DFT results

## RbCl3(100) slab [#2], film 5.5 angstroms in thickness
PET-OMat-S (machine-learned potential) results
surface energy per unit area: 0.0 J m⁻²